{"formula": "bare bixbyite In2O3(111)", "case": "surface In atom (bonded to 5 O, and to Cl of the adsorbate; 0.8 Å below the adsorbate-free surface's top heavy atom; one of 2 alike) beside reacted SiH2Cl2 (split into ClH2Si (on O) and Cl (on In)), coverage 0.56 per nm²", "xc": "r2SCAN ΔSCF on r2SCAN+rVV10 geometries", "remark": "its lab check passed, but had no case like this; its calibration, in a metal, may not carry over; other products may be lower", "In 3d5/2 core-level binding energy (CLBE, from the surface's pre-adsorption vacuum level, aligned to one measured peak) [eV]": 449.33}